Computed values

Task: estimate the LAK on r2SCAN geometries result for an In atom (neighbours O at 2.05, 2.07, 2.10, 2.21 and 2.23 Å; nearest metal Ga at 2.91 Å; 3.51 Å from the defect) at interstitial H (charge 0; as H on metal; nearest metals Zn at 1.6 Å, In at 2.1 Å, Zn at 3.2 Å, In at 3.5 Å and Ga at 3.6 Å) in low-density amorphous InGaZnO4 (4.75 g/cm³) (remark: a learned potential made the glass; the structure isn't a minimum in HSE06; the isotropic part lacks core polarization; this form is never the stable one in HSE06).
Answer: ¹¹⁵In hyperfine tensor average (Axx + Ayy + Azz)/3 -50.4 MHz, ¹¹⁵In HFCC (smallest-magnitude principal component) -48.7 MHz, intermediate-magnitude principal value of the ¹¹⁵In hyperfine tensor -49.6 MHz and ¹¹⁵In A-tensor principal value (largest by absolute value) -52.8 MHz

Q: What does HSE06 on r2SCAN geometries give for a Ga atom (bonded to 4 O; 3.94 Å from the defect) at an O vacancy holding two H (charge +2; as one H on metal and a hydroxyl; the missing O was bonded to 4 Ga; nearest metals Ga at 1.8 Å, Ga at 2.0 Å, Ga at 2.2 Å, Ga at 2.2 Å and Ga at 3.3 Å) in a-In-Ga-O (cation ratio In:Ga = 1:2) (remark: such values missed their lab check; a learned potential made the glass)?
A: The ⁷¹Ga quadrupolar coupling constant C_Q is -16.4 MHz.

Q: What does harmonic transition-state theory on RPBE//rev-vdW-DF2 give for the reaction Ni(acac)2* → Ni(acac)* + acac* on Ni/Si-terminated NiSi(111) (acac: acetylacetonate) (remark: DFT didn't follow the whole path)?
A: The log10 kb (s⁻¹ per site, unit coverages) at 300 °C is -10.1 and the log10 of the reactive sticking coefficient at 300 °C is -9.7.

Q: What does DFT (r2SCAN) give for Pt_i in NiSi2 (Fm-3m, cubic) (remark: not checked against measurements; the real crystal may never be dilute in its defects)?
A: The E_f − E_f,min for Pt sites, Ni-rich limit bounded by zero native defect formation energy is 4.07 eV, the E_f − E_f,min for Pt sites, Si-rich limit bounded by zero native defect formation energy is 5.17 eV and the ΔEf relative to the most stable Pt site (midpoint chemical potentials) is 4.42 eV.

Q: What does DFT (r2SCAN) give for one Ru interstitial in hydrogenated amorphous silicon carbide, a-SiC:H, at 42% H (charge state q = 0, lowest-energy site per supercell, averaged over supercells) (remark: the glass is a bond-switching model)?
A: The net spin moment is 0 μ_B.

Task: estimate the LC-ωPBE-D3(BJ)/SMD//B3LYP-D4 result for water-induced Ge–H bond scission in the GeH(GeH3)2–H cluster model of Ge in aqueous media (no further explicit waters, etchant at 1 mol/L, direct path with no adduct) (remark: this method missed its lab check; the change with temperature is unreliable; ωB97M-V's barriers for Ge and SiGe are far above those from measured etch rates).
Answer: log10 of the Eyring rate constant per bond (s⁻¹) in pure water at 80 °C -20.7 and log10 of the Eyring rate constant per bond (s⁻¹) in pure water at 160 °C -15.3

Q: What does BEEF-vdW on rescaled rev-vdW-DF2 geometries give for C diffusing outward at the Ta(110) surface (1.6 C/nm², most stable site at 2.15–4.3 Å depth → most stable site at depth ≤ 2.15 Å)?
A: The overall barrier height excluding zero-point energy is 1.93 eV.

Q: What does r2SCAN+rVV10//rev-vdW-DF2 give for the reaction cod* → cyclo[CCH2CH2CHCHCH2CH2CH]* + H* on Ru(0001) (cod: 1,5-cyclooctadiene) (remark: not checked against measurements)?
A: The reaction energy at infinite separation of the adsorbed species is -0.47 eV.

Q: What does transition-state theory on r2SCAN+rVV10 give for Mo(CO)6 adsorbed on a full inhibitor layer of butyltrihydroxysilane (bound by Si(nBu)(OH)3 + NH2* → SiC4H11O3* + NH3; 3.4 per nm²), less one molecule per cell, on amorphous Si3N4 with 4.3 NH2 and 4.3 NH per nm² (1.16 nm² cell, gas at 10 Pa) (remark: not checked against measurements; one patch of a glass that a learned potential made; the reference layer relaxed to a lower form; the slab has a lower form; with estimated vibrations)?
A: The log10 of the equilibrium fractional coverage by the intact molecule at 250 °C, ignoring reactions is -5.4.

Q: What does rev-vdW-DF2 give for the reaction SiHBr3* → SiBr3* + H* on Si-terminated Mo3Si(110) (remark: the barrier may be too low, as DFT didn't follow the whole path; it probably has a faster way to split)?
A: The Si-H bond length in the transition state (breaking bond) is 1.73 Å, the modulus of the imaginary harmonic frequency of the transition structure on a rigid slab is 105 cm⁻¹, the net Bader charge of the adsorbate at the transition state is -0.53 e and the ZPVE correction to the forward barrier height is -0.09 eV.

Q: What does LC-ωPBE-D3(BJ)/SMD//B3LYP-D4 give for the aqueous oxidation of the Ge-Ge bond of GeH2F-GeH3 (a cluster model of germanium) by peracetic acid (3 further explicit waters, etchant at 1 mol/L, multistep oxidation) (remark: this method missed its lab check; ωB97M-V's barriers for Ge and SiGe are far above those from measured etch rates)?
A: The Gibbs free energy barrier at 25 °C (largest rise from the reactants or any preceding minimum) is 147.5 kJ/mol and the log₁₀(k_TST/s⁻¹) per bond (25 °C, [etchant] = 1 M) is -13.0.

Q: What does DFT (LDA) give for Pca2₁ ZrO2 with 12.5% Ta on cation sites and 6.25% N on anion sites (zero stress, single Zr28Ta4O60N4 SQS, lowest-energy unconstrained switching path found, 32 f.u. reversed) (remark: not checked against measurements)?
A: The polarization switching barrier is 40.8 meV per formula unit.